| Compound | Space group | Method | Remark | ΔE relative to R-3m [meV atom⁻¹] |
|---|---|---|---|---|
| ordered Hf0.5Zr0.5O2 | I4_1/a, tetragonal | LAK | doubtful: it includes the strain energy of another functional's geometry | -44.06 |
| hafnium tin oxide HfSnO4 | P2_1/c, monoclinic | DFT (LDA) | doubtful: it includes the strain energy of another functional's geometry | -70.80 |
| zinc-blende Si0.5Sn0.5 | - | DFT-PBE | - | -93.52 |
| Ni3Fe intermetallic | I4/mmm, tetragonal | MEAM (force field) | - | -60.75 |
| ordered Mg0.75Zn0.25O | P4/mmm, tetragonal | DFT-PBE | - | -1.01 |
| titanium sulfide TiS | P-6m2, hexagonal | MACE-MPA-0 (machine-learned potential) | - | -64.57 |
| MgO | Pm-3n | SevenNet-l3i5 (machine-learned potential) | - | 76.42 |
| cadmium chloride CdCl2 | P-4m2, tetragonal | PBE+D2 | doubtful: it includes the strain energy of another functional's geometry | 87.49 |
| P2-type CoNaO2 | - | DFT-PBE | - | 11.01 |
| 4H hexagonal Ag | - | PET-OMat-S (machine-learned potential) | - | -0.09 |
| zinc-blende SiGe | F-43m | AM05 | doubtful: it includes the strain energy of another functional's geometry | 4.74 |
| CrS2 | I-42d | MACE-MPA-0 (machine-learned potential) | doubtful: it includes the strain energy of another functional's geometry | 142.3 |